DFT results

SrGaGe3 in P21/m; r2SCAN; average imaginary part of the interband relative permittivity (800–2500 nm) 11